Simulation summary

Q: What does PBE+D3(BJ) give for MgZnSe2 [P3m1]?
A: The relative permittivity εr (electronic contribution, averaged over directions) is 5.916 and the isotropically averaged refractive index n(λ → ∞) is 2.432.

Q: What does PBE give for CuFeSn2O6 (copper iron tin oxide) [R3]?
A: The ρ is 6.274 g/cm³, the mean distance to the closest neighbouring atom is 2.033 Å, the lattice parameter a is 5.381 Å, the lattice constant c is 14.34 Å and the mean Sn-site bond distance (CN = 6) is 2.111 Å.

Q: What does PET-MAD-S 1.6+D3(BJ) (machine-learned potential) give for beta-quartz silica?
A: The lowest ω_opt(Γ) (< 0 if imaginary) is -85.08 cm-1.

Q: What does PBE give for ordered Na3OBr0.5I0.5 [P4/mmm] (+0.5% (100) biaxial strain)?
A: The lattice constant c is 9.397 Å, the ρ is 3.040 g/cm³, the mean distance to the closest neighbouring atom is 2.525 Å, the distance from iodine to the closest atom in its first coordination shell is 3.309 Å, the longest I–X distance (X = first-shell neighbor) is 3.370 Å and the strain perpendicular to the (100) plane is -0.288 %.

In experiments on Si (Fd-3m), the smallest direct gap is 3.5 eV (298 K, at zone centre).
Q: What does LDA (VWN) give for diamond cubic silicon [Fd-3m]?
A: The calculated direct band gap is 2.509 eV.

Task: estimate the r2SCAN result for MoSiO4 [Cmmm] (with the lattice vectors of MoGeO4).
Answer: calculated bandgap 0.2 eV

Q: What does PET-OMat-S (machine-learned potential) give for ordered Hf0.5Ti0.5Ge [R-3m]?
A: The Hill shear modulus is 33.50 GPa, the Hill-averaged Young's modulus is 90.92 GPa, the elastic stiffness coefficient c11 is 155.1 GPa, the elastic stiffness coefficient c12 is 70.50 GPa, the elastic stiffness coefficient c13 is 95.66 GPa and the elastic stiffness coefficient c33 is 121.1 GPa.

Task: estimate the PBE result for palmierite-type strontium orthovanadate.
Answer: effective mass of electrons 2.07 m_e

Q: What does PBEsol give for CoPt2NiSi4 (cobalt platinum nickel silicide) [Pm] (uniaxial strain ε = +2% along [001])?
A: The calculated bandgap is 0.0 eV.

Q: What does r2SCAN give for HfZrVN3 (hafnium zirconium vanadium nitride) [P3m1] (remark: doubtful)?
A: The lattice parameter a is 3.158 Å, the lattice constant c is 7.514 Å, the ρ is 9.282 g/cm³, the mean distance to the closest neighbouring atom is 2.182 Å, the distance from zirconium to the closest atom in its first coordination shell is 2.225 Å and the longest Zr–X distance (X = first-shell neighbor) is 2.307 Å.

Task: estimate the PBE+D4 result for Mg2Zn2Si4P3N5 [P1] (uniaxial strain ε = +1% along [100]).
Answer: calculated direct band gap 1.985 eV

In experiments on ZnSiAs2 (I-42d), the smallest direct gap is 2.13 eV (chalcopyrite, 300 K, A transition, pseudodirect material).
Q: What does PBE0@PBE give for chalcopyrite zinc silicon arsenide?
A: The calculated direct band gap is 2.367 eV.

Task: estimate the LDA result for PbSnBi2 [R3m] (at 4 GPa).
Answer: mean density of states in a window of roughly ±0.2 eV centred on EF 0.502 states/eV per atom and Fermi-surface average of vF 10.20 10⁵ m/s

Task: estimate the PBEsol result for Ga3AsSb2 [Imm2].
Answer: atomic volume 27 A^3/atom

Q: What does PET-OMat-S (machine-learned potential) give for Na2LiAg2F5 (sodium lithium silver fluoride) [Imm2]?
A: The atomic volume is 13 A^3/atom.

Task: estimate the mBJ result for Pb7SSe3Te3 [Cm] (under +4.5% shear between [100] and [010]) (remark: doubtful: the cells may differ in a second way, such as a distortion that only some of them made, so their differences needn't come from the stated change).
Answer: calculated bandgap 0.9 eV

Task: estimate the PBE+U result for ZnCrMnO4 [C2/c].
Answer: largest local magnetic moment (spin contribution) 3.870 μ_B

Q: What does HSE06@PBE give for LiBiI4 [C2/m]?
A: The calculated direct band gap is 2.845 eV.

Task: estimate the BLYP result for Sc2InAlO6 [R3] (-2% biaxial strain in the (0001) plane).
Answer: calculated bandgap 4.3 eV

Task: estimate the GFN1-xTB (tight binding) result for W2MoReS8 (tungsten molybdenum rhenium sulfide) [Pmm2] (remark: doubtful: it relaxed to a cell whose proportions differ from the given one's by over 8%).
Answer: bulk modulus K 55 GPa

Task: estimate the PBEsol result for copper indium diselenide [P3m1] (ε_biax = +2% in the (0001) plane, all other strains zero).
Answer: E_strained − E_unstrained 7.576 meV atom⁻¹ and avg. in-plane stress (+ = tension) 2.514 GPa

Q: What does PBEsol give for ordered In0.75Ga0.25Te0.875S0.125 [Amm2] (uniaxial strain ε = -2% along [100])?
A: The atomic volume is 29 A^3/atom.

Task: estimate the HSE06@PBE result for K2PtCl4 [P4/mmm].
Answer: calculated bandgap 3.4 eV

Q: What does PBEsol give for CuMnV2Se7 (copper manganese vanadium selenide) [C2]?
A: The ρ is 5.167 g/cm³, the mean distance to the closest neighbouring atom is 2.359 Å, the lattice parameter a is 7.267 Å, the unit cell dimension b is 10.73 Å, the lattice constant c is 6.426 Å and the β (conventional cell) is 97.36 °.